Calculated properties

- a-SiCN:H with 39 at.% H (modeled as Si36N22C28H54), reaction Si-N + HBr → Si-Br + H-N of one molecule with one Si-N bond, at one 1.76 Å bond picked as typical, with the attacked Si bonded to 1 H, 1 N and 2 C, and the leaving N to 3 Si at angles of 106° and 117° to the bond, in the product: r²SCAN+rVV10 (remark: the glass is a bond-switching model) distance from the attacked Si to the leaving N 2.97 Å, distance from the attacked Si to the molecule's Br 2.28 Å, distance from the molecule's Br to the transferred H 3.25 Å, distance from the leaving N to the transferred H 1.01 Å
- a-SiN:H ([H] = 20 at.%, cell composition Si44N62H26), reaction Si-N + NH3 → Si-NH2 + H-N of one molecule with one Si-N bond, for one 1.71 Å Si–N linkage taken as typical, its attacked Si starting with 4 bonds to N and its outgoing N with 3 to Si at 111° and 131° to the linkage, once the molecule has reacted: r²SCAN+rVV10 (remark: the glass is a bond-switching model; other bonds change too; the attacked bond doesn't fully break) distance from the attacked Si to the leaving N 1.90 Å, distance from the attacked Si to the molecule's N 1.91 Å, distance from the molecule's N to the transferred H 2.26 Å, distance from the leaving N to the transferred H 1.05 Å
- a-Hf2Si2O5N2, reaction Si-N + H2O → Si-OH + H-N of one molecule with one Si-N bond, at one 1.78 Å bond picked for a low transition state and for a low product, with the attacked Si bonded to 3 O and 1 N, and the leaving N to 3 Si at angles of 116° and 120° to the bond, with the molecule beside it, before it reacts: r²SCAN+rVV10 (remark: a learned potential made the glass) distance from the attacked Si to the leaving N 1.91 Å, distance from the attacked Si to the molecule's O 1.84 Å, distance from the molecule's O to the transferred H 0.98 Å, distance from the leaving N to the transferred H 2.11 Å
- a-Si4O5N2, reaction Si-N + H2O → Si-OH + H-N of one molecule with one Si-N bond, at one 1.73 Å bond picked as typical, with the attacked Si bonded to 2 O and 2 N, and the leaving N to 3 Si at angles of 131° and 131° to the bond, with the molecule beside it, before it reacts: r²SCAN+rVV10 (remark: a learned potential made the glass) distance from the attacked Si to the leaving N 1.73 Å, distance from the attacked Si to the molecule's O 5.84 Å, distance from the molecule's O to the transferred H 0.97 Å, distance from the leaving N to the transferred H 5.03 Å